Computed values

YPtGe2 [Immm], holes by r2SCAN + spin-orbit coupling (remark: The undoped crystal's own electrons and holes change the coefficient by 10 μV/K or more up to 10²¹ per cm³ at 300 K, up to 10²¹ at 600 K and up to 10²¹ at 900 K, and the second set's often at heavier doping and lower temperature too. Those values hang on the overlap, and on giving electrons and holes the same relaxation time. HSE06 gives these bands no gap) → Seebeck coefficient at 300 K (doping 1e+18 per cm³) 3 μV/K, Seebeck coefficient at 300 K (doping 1e+19 per cm³) 3 μV/K, Seebeck coefficient at 300 K (doping 1e+20 per cm³) 3 μV/K, Seebeck coefficient at 300 K (doping 1e+21 per cm³) 3 μV/K